First-principles data

CoSnCl5F [No. 1] by r²SCAN (remark: without LO-TO splitting) → top zone-centre optical mode 411 1/cm